Calculated properties

Task: estimate the PET-OMAD-S (machine-learned potential) result for As₄MoTa₃ (#5).
Answer: lowest Γ-point phonon frequency excluding acoustic modes (imaginary reported as negative) 89.13 1/cm